First-principles data

| Formula | System | Method | Shortest Co-C distance (center to ligand) [Å] | Longest Co-C distance (center to ligand) [Å] | Smallest C-Co-C angle [degrees] | Largest C-Co-C angle [degrees] |
|---|---|---|---|---|---|---|
| gaseous Co(CF3)(CO)4 | name: tetracarbonyl(trifluoromethyl)cobalt | ωB97X-D3(BJ) | 1.827 | 1.965 | 87 | 180 |